harmonic transition-state theory on RPBE//rev-vdW-DF2 run on CH3NC(CH3)N_ads → CH3NC(CH2)N_ads + H_ads on aluminum-terminated RuAl(100) finished: log10 of the backward rate constant in s⁻¹ (300 °C, per site at unit coverages) = 0.8
harmonic transition-state theory on RPBE//rev-vdW-DF2 run on reaction Ru(acac)2(CO)2* → Ru(CH3C(O)CHC(CH2)O)(acac)(CO)2* + H* on Ru(0001), acac: acetylacetonate finished: log10 of the backward rate constant in s⁻¹ (300 °C, per site at unit coverages) = 5.4, log10 of the reaction probability per collision from the gas (300 °C) = -12.4